PBEsol predicts that Ta2NbRu6Pt3 [C2/m] has a D(E) averaged from about 0.4 eV below to about 0.4 eV above EF of 0.729 states/eV per atom, a Voigt–Reuss–Hill shear modulus of 177.1 GPa, a Young's modulus E in the Hill approximation of 445.6 GPa, a maximum phonon frequency at Γ (simulation cell) of 237.1 1/cm, a mixing energy relative to NbRu2Pt and TaRu2Pt in the P4/mmm structure of -0.001 meV/atom and an isotropic Poisson ratio (VRH) of 0.258.